First-principles data

PBEsol run on ZrNi2Zn3 (P6/mmm, hexagonal) finished: volume = 13.8 Å³/atom